DFT-PBEsol gives trigonal Cd$_{2}$SSe (P3m1, #156) a mean atomic volume of 26 Å3/atom.